Ba3CaMgSi2N6 [Cc] by r2SCAN -> mass per unit volume 4.72 g cm⁻³, energy above the lowest-energy combination of other phases 26 meV atom⁻¹, cohesive energy per atom 4.87 eV atom⁻¹